Compound & Space group & System & Method & Remark & Result \\
\hline
NiAl$_{4}$ & I4/mmm & (110) surface plane, 3.9 Å film & MACE-MPA-0 (machine-learned potential) & - & surface energy σ 1.2 J m-2 \\
Mg$_{2}$Zn$_{3}$Se$_{4}$Te & R3m & - & HSEsol+SOC & - & calculated band gap 1.1 eV \\
LaRhIn & P$\bar{6}$2m & (10$\bar{1}$0) surface plane, 13.1 Å film & hybrid DFT (HSE06) & doubtful: it includes the strain energy of another functional's geometry & surface energy σ 1.0 J m-2 \\
AuAl & Pnma & (010) surface plane, 5.3 Å film & r2SCAN+SOC & - & surface energy σ 1.2 J m-2 \\
NaRhS$_{2}$ & P$\bar{3}$m1 & (11$\bar{2}$0) surface plane, 5.4 Å film & DFT (r2SCAN) & - & work function φ 4.7 eV \\
BaSrRhGe & R3m & (11$\bar{2}$0) surface plane, 4.3 Å film & mBEEF & - & work function φ 2.6 eV \\
LaMnIn$_{5}$ & P4/mmm & - & DFT (r2SCAN) & - & density of electronic states g(E) within roughly 0.4 eV on either side of the Fermi level 0.494 states/eV per atom; spin polarization near E$_{F}$ -12.40 %; maximum spin magnetic moment on a single atom 3.755 μB \\
Ga$_{6}$AlP$_{3}$As$_{4}$ & Imm2 & neutral aluminum-on-phosphorus antisite (site 3 of 3), 28-atom cell & DFT-PBEsol & doubtful & total spin magnetic moment of the cell 0.307 μB; maximum spin magnetic moment on a single atom 0.053 μB \\
modified-fluorite RuO$_{2}$ & - & bromine substitutional on oxygen, 1 in 16 & WC & - & density of electronic states g(E) within roughly 0.4 eV on either side of the Fermi level 0.543 states/eV per atom \\
ZnCdTaN3 & C2/m & - & DFT (r2SCAN) & doubtful & m$_{h}$* (harmonic average over directions) 0.605 m0 \\
ScRhCoIn & F-43m & Ag substituting for In, 1 in 8 & optB88-vdW & - & density of electronic states g(E) within roughly 0.4 eV on either side of the Fermi level 0.580 states/eV per atom \\
Y$_{5}$InSe$_{4}$ & I4/m & - & DFT (r2SCAN) & - & cell volume per atom 25 Å³/atom \\